Simulation summary

According to TASK, Hf-site In near the a-HfO2/a-InGaZn4O7 interface (6.0 Å deep in the a-HfO2 layer measured from interface 2, bonded to 6 O) (remark: one site in one model; involves a charge at which the stack's own anions bond to each other; the same calculation in HSE06 missed its lab check) has a transition level above valence band of amorphous InGaZn4O7 (+1/-1) of 0.55 eV.